DFT results

According to r2SCAN, a neutral C vacancy defect (v$_{\mathrm{C}}$) (next to 3 Ta and 3 W) in Ti$_{2}$WTa$_{2}$C$_{5}$ in R3m (cell size N$_{atoms}$ = 40) has a density of states N(E) averaged over approximately E$_{F}$ ± 0.4 eV of 0.317 states/eV per atom.

At the PET-MAD-S 1.6 (machine-learned potential) level, Al substituting for Sn (Al$_{\mathrm{Sn}}$) (site 1 of 2) in HfSn$_{2}$Pt$_{2}$S$_{10}$ in P3m1 (on 1 of 6 sublattice sites) (remark: doubtful: it includes the strain energy of another functional's geometry) shows a substitution energy E$_{sub}$ of -0.90 eV.

According to HSEsol, Si substituting for P in a sheet of GeP (1 in 18) has a calculated maximum gap around the Fermi energy of 0.896 eV, a calculated gap between the highest occupied and lowest unoccupied levels of 0.896 eV, a net μ$_{spin}$ per cell of 1 μB and a maximum local spin moment of 0.218 μB.

According to PBEsol, OsFeP$_{2}$ in Pmc2$_{1}$ has a bulk modulus of 244 GPa.

According to r2SCAN, W substituting for Ca (W$_{\mathrm{Ca}}$) in cubic monocalcium silicate perovskite (on 1 of 8 sublattice sites) has a net μ$_{spin}$ per cell of 4 μB and a maximum local spin moment of 2.978 μB.

According to vdW-DF2, SnPb$_{3}$Se$_{4}$ in Cm (remark: doubtful: the gap is so narrow that the bands may be crossed or inverted) has a calculated E$_{gap}$ of 0.12 eV.

At the PBEsol level, CaRuNiSi$_{2}$ in I$\bar{4}$m2 shows a bulk modulus of 128 GPa.

According to PBEsol, Ta$_{3}$V$_{3}$N$_{10}$ in Amm2 has a harmonic mean of the directional hole effective masses of 0.372 m_0.